Simulation summary

We ran transition-state theory on optB88-vdW//r2SCAN+rVV10 on the reaction O-H* + RuCpEt(CO)2 → O-RuEt(CO)2* + CpH (RuCpEt(CO)2 = dicarbonyl(cyclopentadienyl)(ethyl)ruthenium) at a full inhibitor layer of bis(dimethylamino)dimethylsilane (bound by SiMe2(NMe2)2 + H* → SiC4H12N* + C2H7N; 2.1 per nm²) on a-SiO₂ slab with 4.1 surface OH per nm² (1.45 nm² cell, gas at 10 Pa) (remark: not checked against measurements; an unconfirmed saddle; one patch of a glass that a learned potential made; the slab has a lower form; with estimated vibrations) and found that its Arrhenius activation energy referenced to the adsorbed state at 250 °C is 2.22 eV, its log10 of the rate constant from the adsorbed state in s⁻¹ at 250 °C is -9.5, its log10 of the back-reaction rate constant in s⁻¹ at 250 °C is 12.3 and its log10 of the reactive sticking probability at 250 °C is -18.7.

We ran transition-state theory on rev-vdW-DF2//r2SCAN+rVV10 on H2O adsorbed on a full inhibitor layer of octylphosphonic acid (bound by OctPO3H2 + OH* → PC8H17O3* + H* + H2O; 5.0 per nm²) on a-HfO₂ slab with 6.7 surface OH per nm² (1.19 nm² cell, gas at 10 Pa) (remark: r2SCAN+rVV10 missed its lab check on layers' densities and losses; one patch of a glass that a learned potential made) and found that its log10 of the equilibrium site occupancy (fraction of sites) by the intact molecule at 250 °C, neglecting reactions is -10.9.

When the reaction [C4H9S]* + ZrCp(NMe2)3 → NMe2* + [C4H9S]Zr(C5H5)(NMe2)2 (ZrCp(NMe2)3 = (cyclopentadienyl)tris(dimethylamido)zirconium) at a full inhibitor layer of butanethiol (bound by BuSH → C4H9S* + ½ H2; 6.1 per nm²), less one molecule per cell, on clean W(110) surface (1.48 nm² cell, gas at 10 Pa) is calculated with transition-state theory on r2SCAN+rVV10 (remark: not checked against measurements; from a constrained structure, not a true saddle; the final products' energy is unknown; the reference layer relaxed to a lower form; with estimated vibrations), the log10(r_net / s⁻¹) per site at 150 °C, competing reactions neglected is -73.8, the log10(r_net / s⁻¹) per site at 250 °C, competing reactions neglected is -61.1 and the log10(r_net / s⁻¹) per site at 350 °C, competing reactions neglected is -52.4.

We ran r2SCAN+rVV10 on MoO2Cl2 adsorbed on a full inhibitor layer of 1,2-ethanedithiol (bound by ethanedithiol → C2H5S2* + ½ H2; 3.4 per nm²) on clean (100)-oriented TiN surface (1.78 nm² cell) (remark: not checked against measurements; the inhibitors move aside, over an unknown barrier; the reference layer relaxed to a lower form) and found that its molecular ΔE_ads (negative for binding) is -2.28 eV.

When the reaction Ru(EtCp)2 → C14H17Ru* + H* (by C-H scission; Ru(EtCp)2 = bis(ethylcyclopentadienyl)ruthenium) at a full inhibitor layer of pinacolborane (bound by HBpin → BC6H12O2* + ½ H2; 2.5 per nm²), less one molecule per cell, on clean Ru(0001) surface (1.57 nm² cell, gas at 10 Pa) is calculated with transition-state theory on optB88-vdW//r2SCAN+rVV10 (remark: not checked against measurements; a spectator ligand has slipped on or left its metal; an unconfirmed saddle; with estimated vibrations), the log10 of the back-reaction rate constant in s⁻¹ at 250 °C is 6.5.

We ran transition-state theory on optB88-vdW//r2SCAN+rVV10 on the reaction Ru(EtCp)2 → Ru(EtCp)* + EtCp* (Ru(EtCp)2 = bis(ethylcyclopentadienyl)ruthenium) at a full inhibitor layer of imidazole (bound by imidazole → C3H3N2* + ½ H2; 6.1 per nm²), less one molecule per cell, on clean Cu(111) surface (1.48 nm² cell, gas at 10 Pa) (remark: not checked against measurements; a surface atom is drawn up, over an unknown barrier; from a constrained structure, not a true saddle; its electronic state is in doubt; with estimated vibrations) and found that its log10 of the rate constant from the adsorbed state in s⁻¹ at 250 °C is -25.2.